Simulation summary

Task: estimate the hybrid DFT (HSE06) result for a (010)-oriented slab of InCaBr3 (about 14 Å thick).
Answer: theoretical lowest direct band-gap energy E_dir 3.790 eV

Q: What does N12 give for the (100) surface of Tl2RbF7 (space group No. 65) (10.3 Å film) (remark: doubtful: it includes the strain energy of another functional's geometry)?
A: The specific surface energy is 0.20 J m⁻².

Q: What does rigid-ion Morse (force field) give for SnSiO4 (space group No. 9) (remark: doubtful: it relaxed to a cell whose proportions differ from the given one's by over 8%)?
A: The volume is 16.5 Å^3/atom.

Task: estimate the DFT (r2SCAN) result for a (10-10)-oriented slab of Ga2MnMg6 (about 14 Å thick (on the ordered crystal's own axes)) (remark: not the ground state).
Answer: magnetic moment per atom 0.41 μB per atom

Q: What does DFT-PBEsol give for a neutral Si self-interstitial in magnesium silicide (space group No. 189) (54-atom cell)?
A: The DOS within ~0.4 eV of E_F is 0.186 states/eV per atom.

Task: estimate the DFT (r2SCAN) result for the (11-20) surface of yttrium monoxide (space group No. 166) (10.7 Å film).
Answer: workfunction 2.66 eV

Q: What does HISS give for the (110) surface of Sr2RuH6 (space group Fm-3m) (8.0 Å film)?
A: The theoretical E_gap is 3.33 eV.

Task: estimate the DFT (r2SCAN) result for Si replacing As in B4PAsSb2 (space group No. 25) (1 in 8) (remark: doubtful).
Answer: substitution energy E_sub 0.37 eV

Task: estimate the DFT (r2SCAN) result for Pb replacing Ag in wurtz-stannite SnCdAg2S4 (1 in 8).
Answer: cell parameter a 8.034 angstrom, lattice constant b 7.290 angstrom, lattice parameter c 6.879 angstrom, avg. dopant–NN distance (4 neighbors) 2.832 angstrom and relative change in mean atomic volume 2.343 %

Q: What does r²SCAN+D3(BJ)-ATM give for Au3SrBa2O6 (space group No. 12)?
A: The DOS within ~0.4 eV of E_F is 1.109 states/eV per atom and the ΔE_mix vs. R-3m BaAuO2 and R-3m SrAuO2 is 1.450 meV per atom.

Task: estimate the DFT-PBEsol result for the (11-20) surface of Sn2V (space group No. 181) (11.3 Å film) (remark: doubtful).
Answer: magnetic moment per atom 0.35 μB per atom

Q: What does DFT-PBEsol give for the (110) surface of HfRb4Te4 (space group No. 121) (15.7 Å film)?
A: The theoretical E_gap is 2.27 eV.